Simulation summary

At the r²SCAN+U level, GaVF3 in Imma shows a ΔE_f of -2.39 eV atom⁻¹. At the r²SCAN+U+rVV10 level, Ta2VO7 in Cc (remark: the magnetic order is undecided) shows a largest local moment of 0.79 Bohr magnetons, a magnetization of 0.10 T and an energy of the lowest non-ferromagnetic order relative to the ferromagnetic state of 0.0 meV per magnetic atom. According to r2SCAN meta-GGA, Cd2Zn3O5 in Cmc21 has a ρ_calc of 6.54 g cm⁻³, an energy relative to the most stable decomposition products of 60 meV per atom and a cohesion energy of 3.50 eV atom⁻¹. At the r²SCAN+rVV10 level, Zn2CrS4 in C2/m shows a largest local moment of 2.78 Bohr magnetons, a magnetization of 0.00 T and an energy of the lowest non-ferromagnetic order relative to the ferromagnetic state of -10 meV per magnetic atom. According to r2SCAN meta-GGA, Mn2HgCd in Fm-3m has a total magnetic moment per atom of 0.00 μ_B/atom. According to r2SCAN meta-GGA, Rb2K2ZrPo4 in P23 has a ρ_calc of 4.57 g cm⁻³, an energy relative to the most stable decomposition products of -7 meV per atom and a cohesion energy of 3.01 eV atom⁻¹. At the r2SCAN meta-GGA level, the (11-2) surface of TcAs4 in P-1 shows a specific surface energy of 0.86 J m⁻². According to r2SCAN meta-GGA, NbInSn in P4/nmm has a volume of 22.0 A^3/atom. According to r²SCAN+rVV10, Er(OH)Se in P21/m has a volume of 17.7 A^3/atom. At the r²SCAN+rVV10 level, GaTiSbO6 in P2_1/c shows a calculated band gap of 3.20 eV. At the r²SCAN+U level, AgFe4F14 in P2_1/c shows a maximum altermagnetic splitting ΔE_max of 0.29 eV, an average altermagnetic (AM) splitting of opposite-spin bands of 0.101 eV and an energy of the lowest non-altermagnetic order relative to the lowest altermagnetic order of 7.8 meV per magnetic atom. At the r2SCAN meta-GGA level, Rh2NbSn in I4/mmm shows a ρ_calc of 10.75 g cm⁻³, an energy relative to the most stable decomposition products of 65 meV per atom, a cohesion energy of 5.64 eV atom⁻¹ and a DOS(E_F) of 0.56 per eV per atom. According to r²SCANh, Ca3ZnCoO6 in R-3c has a r2SCANh band gap of 2.14 eV and a r²SCANh direct–fundamental gap difference of 0.00 eV. According to r²SCAN+rVV10, Li3CaCuTe3 in I-4m2 has a total magnetic moment per atom of 0.00 μ_B/atom. At the r2SCAN meta-GGA level, SrMoN2 in Pna21 shows a total magnetic moment per atom of 0.00 μ_B/atom. According to r²SCAN+rVV10, SiTeS in I212121 has a volume of 27.8 A^3/atom.